Calculated properties

According to HSE06, substitutional aluminum on the hafnium site adjacent to substitutional zirconium on the hafnium site in m-hafnium dioxide (charge 0, spin 1/2, about C1 symmetry, nucleus: O with 1 Al at 1.85 Å and 2 Hf at 2.04 to 2.13 Å, 2.65 Å from the atom with the most spin) (remark: a lower, rearranged state exists) has a ¹⁷O hyperfine coupling (A_xx + A_yy + A_zz)/3 of -7.06 MHz, a ¹⁷O dipolar hyperfine coupling T (A∥ = a_iso + 2T) of -6.12 MHz, a ¹⁷O quadrupolar coupling constant C_Q of -1.12 MHz, an electric field gradient asymmetry parameter of 0.44, a local spin population from Voronoi analysis of 0.033 electrons and an integrated s spin density inside the atomic PAW sphere of 0.001 electrons.